Within vdW-DF-cx, CdHg3Sn2Si2P8 in C2 (remark: doubtful: it includes the strain energy of another functional's geometry) is found to have a formation energy from the elements of -0.08 eV/atom.

In the lab, Al2Te3 (hexagonal, P63mc) shows a band gap of 2.3 eV. Within AM05, Al2Te3 in Imm2 is found to have a calculated lowest direct bandgap of 1.055 eV.

Within GGA-PBEsol, Al4CoLa2Ru3 in P-4m2 (on the lattice of La2Ru3CoGa4) is found to have a calculated band gap of 0.00 eV.

Within MACE-MPA-0 (machine-learned potential), S2Se2Te2Zr3 in P1 (P1 order with 40% unlike pairs) (remark: doubtful: it includes the strain energy of another functional's geometry) is found to have a relative energy vs. the P1 ordering with 67% heteroatomic pairs of -3.030 meV atom⁻¹.

Ge5Nb2SiTa in C2 was studied in GGA-PBEsol, where its average volume per atom equals 15.6 Å³/atom.

Pb4S2Se3Zn in I-4m2 was studied in r²SCAN, where its orientationally averaged effective hole mass (harmonic average) equals 0.577 m_0.

Ti2TaV3C4 in P-3m1 was studied in MACE-MPA-0 (machine-learned potential), where its formation energy from the elements equals -0.49 eV/atom.

Within PET-OMat-S (machine-learned potential), Al2NPSn6 in C2/m is found to have a formation energy from the elements of 0.25 eV/atom.

Experiment gives SeZn (F-43m) a band gap of 2.7 eV (bulk). SeZn in P6_3/mmc was studied in HSE06, where its calculated lowest direct bandgap equals 1.055 eV.

Cd2Hg2S2Se3Zn in Cm (-1% biaxial strain in the (100) plane) was studied in HSE06, where its average volume per atom equals 26.2 Å³/atom.

RuRh in P-3m1 (+2% uniaxial strain along [11-20]) was studied in r²SCAN, where its average volume per atom equals 13.8 Å³/atom.

Within rVV10, CH8N4O4Se in P-1 is found to have a formation energy from the elements of -0.46 eV/atom.

Experimentally, Pt3V (phase not stated) at ambient pressure has an ordered moment of 1 μB (for V, 1.7 K, atomically ordered). Within GGA-PBEsol, Pt3V in Pm-3m (at 1.5 GPa) is found to have a density of electronic states g(E) within roughly 0.2 eV on either side of the Fermi level of 1.062 states/eV per atom, a spin polarization near EF of 73.83 % and a maximum local spin moment of 1.386 Bohr magnetons.

Within r2SCAN+D3(BJ), As2Ge3Sb in C2/m (+1.5% biaxial strain in the (001) plane) is found to have an average volume per atom of 25.6 Å³/atom.

AlBiO6Pb2 in Fm-3m was studied in r²SCAN, where its electron effective mass equals 0.24 m_0.

Within r²SCAN, MnNaO5P in P-1 is found to have an average volume per atom of 10.3 Å³/atom.

In the lab, HfO2 (phase not stated) shows an electronic permittivity of 4 (refractive index squared) and a refractive index of 1.95 (infrared). anatase HfO2 was studied in GGA-PBEsol, where its lowest zone-centre optic mode frequency (negative when imaginary) equals 117.5 cm^-1, its average high-frequency dielectric constant equals 4.140, its polarization-averaged long-wavelength refractive index equals 2.035 and its ne − no equals -0.025.

Fe2O8Ti3 in C2/m was studied in r²SCAN, where its density of electronic states g(E) within roughly 0.4 eV on either side of the Fermi level equals 0.213 states/eV per atom, its spin polarization near EF equals -85.27 % and its maximum local spin moment equals 3.695 Bohr magnetons.

inverse Heusler CuMn2Si was studied in PBEsol+DMFT, where its max. long-lived d moment (PM state) equals 2.420 Bohr magnetons and its largest instantaneous d-shell moment m_inst equals 2.900 Bohr magnetons.

Within GGA-PBEsol, anhydrous copper nitroprusside (C5CuFeN6O) is found to have an average volume per atom of 19.2 Å³/atom.

I6NbRb2 in Fm-3m was studied in GGA-PBEsol, where its formation energy from the elements equals -1.11 eV/atom.

Within PBEsol+U, INiO6Rb in P312 (at 3 GPa) is found to have an average volume per atom of 14.4 Å³/atom.

MoS4Se2Ta2 in P-6m2 (+3% biaxial strain in the (0001) plane, other dimensions held) was studied in rev-vdW-DF2, where its spectral reflectance at 589 nm equals 35.67 %, its refractive index at a wavelength of 589 nm equals 3.822, its k at 589 nm equals 0.715, its refractive index at a wavelength of 193 nm equals 2.069 and its k at 193 nm equals 1.941.

CdS5SeZn5 in P3m1 was studied in r²SCAN, where its G_Hill equals 30.20 GPa, its isotropic Young's modulus in the Voigt–Reuss–Hill (VRH) scheme equals 79.55 GPa, its c11 equals 113.1 GPa, its c12 equals 53.95 GPa and its c13 equals 43.92 GPa.